Computed values

trigonal Li2TiN2 (P-3m1), +2.4% uniaxial strain along [1-100], other dimensions held by r2SCAN → average nearest-neighbor distance 2.003 Å, shortest Ti nearest-neighbour distance 2.108 Å, distance from Ti to its farthest first-shell neighbor 2.142 Å
half-Heusler ScRhTe, +2.25% biaxial strain in the (001) plane, other dimensions held by HSE06 → average nearest-neighbor distance 2.749 Å, shortest Rh nearest-neighbour distance 2.749 Å, distance from Rh to its farthest first-shell neighbor 2.749 Å
Nb4C3N (P4/mmm), on the lattice of Hf4C3N by r2SCAN → average nearest-neighbor distance 2.289 Å, avg. NN distance at the Nb site (6 neighbors) 2.307 Å
rhombohedral Mg3CdSe4 (R-3m), on the lattice of Mg3ZnSe4 by PBEsol → average nearest-neighbor distance 2.693 Å, avg. NN distance at the Cd site (6 neighbors) 2.758 Å
orthorhombic Sc2TiO (Cmmm), on the lattice of Sc2ZrO by r2SCAN → average nearest-neighbor distance 2.221 Å, avg. NN distance at the Ti site (2 neighbors) 2.423 Å
MgSe2 (Pnnm), on the lattice of MgTe2 by r2SCAN → average nearest-neighbor distance 2.635 Å, avg. NN distance at the Se site (4 neighbors) 2.871 Å
tetragonal SrTiPt (P4/nmm), on the lattice of SrHfPt by r2SCAN → average nearest-neighbor distance 2.898 Å, avg. NN distance at the Ti site (4 neighbors) 2.614 Å
tetragonal MnFeSe2 (P-4m2), on the lattice of MnFeS2 by rVV10 (remark: doubtful) → average nearest-neighbor distance 2.388 Å, avg. NN distance at the Se site (4 neighbors) 2.388 Å
InAl2PBi2 (P3m1), on the lattice of InAl2PSb2 by r2SCAN → average nearest-neighbor distance 2.590 Å, avg. NN distance at the Bi site (4 neighbors) 2.701 Å
orthorhombic Cu2SiSe3 (Imm2), on the lattice of Cu2SiS3 by r2SCAN → average nearest-neighbor distance 2.212 Å, avg. NN distance at the Se site (4 neighbors) 2.249 Å
orthorhombic LaYMo2N6 (Amm2), -2.25% biaxial strain in the (010) plane, other dimensions held by r2SCAN → average nearest-neighbor distance 1.948 Å, shortest Y nearest-neighbour distance 2.390 Å, distance from Y to its farthest first-shell neighbor 2.450 Å
Pb3SnS4 (R-3m), +2.4% biaxial strain in the (0001) plane, other dimensions held by r2SCAN → average nearest-neighbor distance 3.007 Å, shortest S nearest-neighbour distance 2.974 Å, distance from S to its farthest first-shell neighbor 3.032 Å
rhombohedral Cd3HgSb4As4 (R3m), +4.5% biaxial strain in the (0001) plane, other dimensions held by r2SCAN → average nearest-neighbor distance 2.875 Å, shortest Cd nearest-neighbour distance 3.024 Å, distance from Cd to its farthest first-shell neighbor 3.365 Å
hexagonal YN (P6_3/mmc), +4.5% shear strain between [1-100] and [11-20] by r2SCAN → average nearest-neighbor distance 2.311 Å, shortest N nearest-neighbour distance 2.311 Å, distance from N to its farthest first-shell neighbor 2.452 Å
rhombohedral NaAg2InCl6 (R3), -4.5% biaxial strain in the (0001) plane, other dimensions held by r2SCAN → average nearest-neighbor distance 2.528 Å, shortest Cl nearest-neighbour distance 2.491 Å, distance from Cl to its farthest first-shell neighbor 2.851 Å
CdHg3S4 (P-43m), on the lattice of MgHg3S4 by HSE06 → average nearest-neighbor distance 2.530 Å, avg. NN distance at the Cd site (4 neighbors) 2.524 Å
trigonal ZrNb3C2N2 (P3m1), on the lattice of TaNb3C2N2 by r2SCAN → average nearest-neighbor distance 2.218 Å, avg. NN distance at the Zr site (6 neighbors) 2.300 Å
tetragonal WGe2 (I4/mmm), +1.5% uniaxial strain along [100], other dimensions held by r2SCAN → average nearest-neighbor distance 2.673 Å, shortest Ge nearest-neighbour distance 2.653 Å, distance from Ge to its farthest first-shell neighbor 2.770 Å
La2InCuSi2 (P-6m2), on the lattice of La2AgCuSi2 by r2SCAN → average nearest-neighbor distance 2.730 Å, avg. NN distance at the In site (3 neighbors) 2.516 Å
Sr2PbS4 (P21/m), on the lattice of Sr2GeS4 by r2SCAN → average nearest-neighbor distance 2.589 Å, avg. NN distance at the Pb site (4 neighbors) 2.445 Å
tetragonal BaScGeF (P4/nmm), +2% biaxial strain in the (110) plane, other dimensions held by r2SCAN → average nearest-neighbor distance 2.725 Å, shortest F nearest-neighbour distance 2.716 Å, distance from F to its farthest first-shell neighbor 2.716 Å
Sn8SSe6Te (Cmmm), on the lattice of Pb8SSe6Te by r2SCAN → average nearest-neighbor distance 3.047 Å, avg. NN distance at the Sn site (6 neighbors) 3.100 Å
tetragonal SrAgLaIn (P4mm), on the lattice of SrMgLaIn by r2SCAN → average nearest-neighbor distance 3.434 Å, avg. NN distance at the Ag site (14 neighbors) 3.718 Å
tetragonal Mo4PdSi5 (P4/mmm), on the lattice of Ru4PdSi5 by r2SCAN → average nearest-neighbor distance 2.530 Å, avg. NN distance at the Mo site (8 neighbors) 2.538 Å
orthorhombic TiHg (Pmma), on the lattice of TiAu by r2SCAN → average nearest-neighbor distance 2.833 Å, avg. NN distance at the Hg site (12 neighbors) 2.883 Å
orthorhombic CdHgZn3S5 (Imm2), on the lattice of CdHgZn3Se5 by r2SCAN → average nearest-neighbor distance 2.502 Å, avg. NN distance at the S site (4 neighbors) 2.541 Å
cubic WIrTiAl (F-43m), on the lattice of NbIrTiAl by r2SCAN → average nearest-neighbor distance 2.736 Å, avg. NN distance at the W site (8 neighbors) 2.736 Å
monoclinic Mg3ZnSeTe3 (Cm), +1.5% biaxial strain in the (100) plane, other dimensions held by HSE06 → average nearest-neighbor distance 2.670 Å, shortest Se nearest-neighbour distance 2.552 Å, distance from Se to its farthest first-shell neighbor 2.673 Å
tetragonal V2NiSi2 (P4/mbm), on the lattice of Ti2NiSi2 by r2SCAN → average nearest-neighbor distance 2.403 Å, avg. NN distance at the V site (15 neighbors) 2.859 Å
triclinic ZnAsSe2S (P-1), on the lattice of ZnPSe2S by r2SCAN+D3(BJ) → average nearest-neighbor distance 2.286 Å, avg. NN distance at the As site (4 neighbors) 2.290 Å
ScAgGa (P-6m2), +1.5% uniaxial strain along [1-100], other dimensions held by r2SCAN → average nearest-neighbor distance 2.741 Å, shortest Ga nearest-neighbour distance 2.592 Å, distance from Ga to its farthest first-shell neighbor 2.607 Å
Mg2PbZnSe4 (I-42m), on the lattice of Mg2HgZnSe4 by HSE06 → average nearest-neighbor distance 2.503 Å, avg. NN distance at the Pb site (4 neighbors) 2.869 Å